{"compound": "MoW2N6", "space_group": "C222", "method": "HSE06 hybrid DFT", "remark": "doubtful: it includes the strain energy of another functional's geometry", "energy of mixing from WN2 and MoN2 in the P6422 structure [meV/atom]": 2.743}